## cubic K₃Na₄RbS₄ (space group P4̄3m)
PBEsol results
V/N: 28.9 A^3/atom